Simulation summary

HSE06 on r2SCAN geometries run on low-density non-crystalline InGaZnO4 (mass density 4.75 g/cm³), In atom (bonded to 4 O; to 5 O without the defect; 3.41 Å from the defect) at an O vacancy holding two H (charge +2; as one H on metal and a hydroxyl; the missing O was bonded to 2 In, 1 Ga and 1 Zn; nearest metals Zn at 2.0 Å, Ga at 2.1 Å, In at 2.6 Å, In at 2.7 Å and Ga at 3.3 Å) (remark: such values missed their lab check, which had only other elements; a learned potential made the glass) finished: C_Q (e²qQ/h) of ¹¹⁵In = -253 MHz